DFT results

1. Ba2YbBiO6 (R-3, #148): r²SCAN and PBEsol+U electronic permittivity 5.06, ionic permittivity 18.4, refractive index 2.25, birefringence 0.020, reflectance below the gap 0.148, electronic polarisability 21.4 Å³ per formula unit